First-principles data

At the r2SCAN+rVV10 level, La3GeS6 (Cmc21) (remark: has imaginary modes; may be too low, without LO-TO splitting) shows a largest phonon frequency in the Brillouin zone of 333 cm-1.
At the r²SCAN level, trigonal Sr3Ga3Ge2TaO14 (P321) shows a largest phonon frequency in the Brillouin zone of 836 cm-1, a maximum ωLO(Γ) of 833 cm-1, a phonon band center of 360 cm-1, a Debye temperature from the mean phonon frequency of 691 K, a largest gap in the vibrational density of states (VDOS) of 40 cm-1 and a zero-point vibrational energy of 66.9 meV per atom.
According to r²SCAN, CaV2O6 (C2/c) has a largest phonon frequency in the Brillouin zone of 1042 cm-1, a maximum ωLO(Γ) of 1042 cm-1, a phonon band center of 398 cm-1, a Debye temperature from the mean phonon frequency of 763 K, a largest gap in the vibrational density of states (VDOS) of 74 cm-1 and a zero-point vibrational energy of 74.0 meV per atom.
According to r2SCAN+rVV10, orthorhombic Ba3AlP3 (barium aluminum phosphide) (Cmce) has a largest phonon frequency in the Brillouin zone of 410 cm-1, a maximum ωLO(Γ) of 410 cm-1, a phonon band center of 166 cm-1, a Debye temperature from the mean phonon frequency of 319 K, a largest gap in the vibrational density of states (VDOS) of 46 cm-1 and a zero-point vibrational energy of 30.9 meV per atom.
At the r2SCAN+rVV10 level, orthorhombic BaMg2Se3 (barium magnesium selenide) (Immm) shows a largest phonon frequency in the Brillouin zone of 339 cm-1, a maximum ωLO(Γ) of 339 cm-1, a phonon band center of 151 cm-1, a Debye temperature from the mean phonon frequency of 289 K, a largest gap in the vibrational density of states (VDOS) of 0 cm-1 and a zero-point vibrational energy of 28.1 meV per atom.
According to r2SCAN+U, trigonal SrV2F6 (strontium vanadium fluoride) (P-31m) has a largest phonon frequency in the Brillouin zone of 511 cm-1, a maximum ωLO(Γ) of 511 cm-1, a phonon band center of 257 cm-1, a Debye temperature from the mean phonon frequency of 492 K, a largest gap in the vibrational density of states (VDOS) of 56 cm-1 and a zero-point vibrational energy of 47.7 meV per atom.
According to r²SCAN, CuMnZrS4 (Imma) (remark: may be too low, without LO-TO splitting) has a largest phonon frequency in the Brillouin zone of 377 cm-1.
According to r2SCAN+U, Ca2NbMoO6 (P21/c) has a largest phonon frequency in the Brillouin zone of 775 cm-1, a phonon band center of 339 cm-1, a Debye temperature from the mean phonon frequency of 650 K, a largest gap in the vibrational density of states (VDOS) of 96 cm-1, a zero-point vibrational energy of 63.0 meV per atom and a gravimetric heat capacity at constant volume (298 K) of 0.538 kJ/(kg K).
According to r²SCAN, rhombohedral Lu3AlO6 (lutetium aluminum oxide) (R-3) has a largest phonon frequency in the Brillouin zone of 678 cm-1, a maximum ωLO(Γ) of 676 cm-1, a phonon band center of 352 cm-1, a Debye temperature from the mean phonon frequency of 675 K, a largest gap in the vibrational density of states (VDOS) of 57 cm-1 and a zero-point vibrational energy of 65.4 meV per atom.
At the r²SCAN level, mückeite (NiCuBiS3) shows a largest phonon frequency in the Brillouin zone of 355 cm-1, a phonon band center of 202 cm-1, a Debye temperature from the mean phonon frequency of 387 K, a largest gap in the vibrational density of states (VDOS) of 20 cm-1, a zero-point vibrational energy of 37.5 meV per atom and a gravimetric heat capacity at constant volume (298 K) of 0.318 kJ/(kg K).
At the r2SCAN+U level, trigonal Ag2FeGaO4 (silver iron gallium oxide) (P-3m1) shows a largest phonon frequency in the Brillouin zone of 686 cm-1, a phonon band center of 315 cm-1, a Debye temperature from the mean phonon frequency of 605 K, a largest gap in the vibrational density of states (VDOS) of 0 cm-1, a zero-point vibrational energy of 58.6 meV per atom and a gravimetric heat capacity at constant volume (298 K) of 0.395 kJ/(kg K).
At the r²SCAN level, tetragonal Ca4AsPO (I4mm) shows a largest phonon frequency in the Brillouin zone of 502 cm-1, a maximum ωLO(Γ) of 487 cm-1, a phonon band center of 202 cm-1, a Debye temperature from the mean phonon frequency of 387 K, a largest gap in the vibrational density of states (VDOS) of 46 cm-1 and a zero-point vibrational energy of 37.5 meV per atom.
According to r²SCAN, LiSrPO4 (P61) has a largest phonon frequency in the Brillouin zone of 1115 cm-1, a maximum ωLO(Γ) of 1115 cm-1, a phonon band center of 455 cm-1, a Debye temperature from the mean phonon frequency of 873 K, a largest gap in the vibrational density of states (VDOS) of 295 cm-1 and a zero-point vibrational energy of 84.6 meV per atom.
At the r2SCAN+rVV10 level, trigonal Bi2Sn5S8 (bismuth tin sulfide) (P-3m1) (remark: has imaginary modes; may be too low, without LO-TO splitting) shows a largest phonon frequency in the Brillouin zone of 257 cm-1.
Experimentally, InAgTe2 (I-42d) has a Debye temperature of 156 K (chalcopyrite, calorimetric, 0 K value, low-temperature specific heat). At the r2SCAN+rVV10 level, chalcopyrite InAgTe2 shows a largest phonon frequency in the Brillouin zone of 179 cm-1, a maximum ωLO(Γ) of 179 cm-1, a phonon band center of 103 cm-1, a Debye temperature from the mean phonon frequency of 197 K, a largest gap in the vibrational density of states (VDOS) of 21 cm-1 and a zero-point vibrational energy of 19.1 meV per atom.
According to r2SCAN+U, tetragonal CaMnTi2O6 (calcium manganese titanium oxide) (P42mc) has a largest phonon frequency in the Brillouin zone of 791 cm-1, a phonon band center of 351 cm-1, a Debye temperature from the mean phonon frequency of 672 K, a largest gap in the vibrational density of states (VDOS) of 114 cm-1, a zero-point vibrational energy of 65.2 meV per atom and a gravimetric heat capacity at constant volume (298 K) of 0.675 kJ/(kg K).
According to r²SCAN, FeAsO (P21/c) (remark: has imaginary modes; may be too low, without LO-TO splitting) has a largest phonon frequency in the Brillouin zone of 464 cm-1.
At the r²SCAN level, YMnAlS4 (Imma) shows a largest phonon frequency in the Brillouin zone of 444 cm-1, a maximum ωLO(Γ) of 438 cm-1, a phonon band center of 216 cm-1, a Debye temperature from the mean phonon frequency of 414 K, a largest gap in the vibrational density of states (VDOS) of 50 cm-1 and a zero-point vibrational energy of 40.1 meV per atom.
According to r2SCAN+rVV10, tetragonal SnCd2GeAs4 (I-4) (remark: may be too low, without LO-TO splitting) has a largest phonon frequency in the Brillouin zone of 265 cm-1.
At the r²SCAN level, LiSi2B (P42/nmc) shows a largest phonon frequency in the Brillouin zone of 705 cm-1, a phonon band center of 395 cm-1, a Debye temperature from the mean phonon frequency of 758 K, a largest gap in the vibrational density of states (VDOS) of 129 cm-1, a zero-point vibrational energy of 73.5 meV per atom and a gravimetric heat capacity at constant volume (298 K) of 0.993 kJ/(kg K).
According to r²SCAN, trigonal Tl4V2O7 (thallium vanadium oxide) (P-3m1) has a largest phonon frequency in the Brillouin zone of 904 cm-1, a maximum ωLO(Γ) of 902 cm-1, a phonon band center of 282 cm-1, a Debye temperature from the mean phonon frequency of 541 K, a largest gap in the vibrational density of states (VDOS) of 252 cm-1 and a zero-point vibrational energy of 52.4 meV per atom.
At the r2SCAN+rVV10 level, Cs2ZrSe3 (Cmcm) shows a largest phonon frequency in the Brillouin zone of 308 cm-1, a maximum ωLO(Γ) of 308 cm-1, a phonon band center of 110 cm-1, a Debye temperature from the mean phonon frequency of 211 K, a largest gap in the vibrational density of states (VDOS) of 20 cm-1 and a zero-point vibrational energy of 20.4 meV per atom.
At the r²SCAN level, cubic Ta3Sn intermetallic (Pm-3n) shows a largest phonon frequency in the Brillouin zone of 202 cm-1, a phonon band center of 127 cm-1, a Debye temperature from the mean phonon frequency of 243 K, a largest gap in the vibrational density of states (VDOS) of 0 cm-1, a zero-point vibrational energy of 23.5 meV per atom and a gravimetric heat capacity at constant volume (298 K) of 0.146 kJ/(kg K).
According to r²SCAN, orthorhombic ZrFeSi (zirconium iron silicide) (Pnma) (remark: may be too low, without LO-TO splitting) has a largest phonon frequency in the Brillouin zone of 402 cm-1.
At the r2SCAN+rVV10 level, monoclinic YMnTe3 (yttrium manganese telluride) (P21/m) shows a largest phonon frequency in the Brillouin zone of 205 cm-1, a phonon band center of 109 cm-1, a Debye temperature from the mean phonon frequency of 209 K, a largest gap in the vibrational density of states (VDOS) of 26 cm-1, a zero-point vibrational energy of 20.3 meV per atom and a gravimetric heat capacity at constant volume (298 K) of 0.231 kJ/(kg K).
At the r²SCAN level, orthorhombic Cu2O5P (Pnnm) (remark: has imaginary modes; may be too low, without LO-TO splitting) shows a largest phonon frequency in the Brillouin zone of 1095 cm-1.
At the r²SCAN level, Sr6TiIr2O12 (C2/m) (remark: has imaginary modes; may be too low, without LO-TO splitting) shows a largest phonon frequency in the Brillouin zone of 831 cm-1.
According to r2SCAN+rVV10, CrMoSe4 (P-6m2) (remark: may be too low, without LO-TO splitting) has a largest phonon frequency in the Brillouin zone of 351 cm-1.
At the r²SCAN level, cubic Rb2GeF6 shows a largest phonon frequency in the Brillouin zone of 632 cm-1, a maximum ωLO(Γ) of 632 cm-1, a phonon band center of 258 cm-1, a Debye temperature from the mean phonon frequency of 495 K, a largest gap in the vibrational density of states (VDOS) of 105 cm-1 and a zero-point vibrational energy of 48.0 meV per atom.
According to r2SCAN+U, tetragonal YCrO4 (yttrium chromium oxide) (I41/a) has a largest phonon frequency in the Brillouin zone of 900 cm-1, a maximum ωLO(Γ) of 884 cm-1, a phonon band center of 383 cm-1, a Debye temperature from the mean phonon frequency of 735 K, a largest gap in the vibrational density of states (VDOS) of 173 cm-1 and a zero-point vibrational energy of 71.3 meV per atom.
At the r2SCAN+rVV10 level, monoclinic BiTeS (C2/m) (remark: has imaginary modes; may be too low, without LO-TO splitting) shows a largest phonon frequency in the Brillouin zone of 296 cm-1.
According to r2SCAN+U, Sr3CoTi2O9 (P-3m1) has a largest phonon frequency in the Brillouin zone of 832 cm-1, a maximum ωLO(Γ) of 831 cm-1, a phonon band center of 326 cm-1, a Debye temperature from the mean phonon frequency of 625 K, a largest gap in the vibrational density of states (VDOS) of 160 cm-1 and a zero-point vibrational energy of 60.6 meV per atom.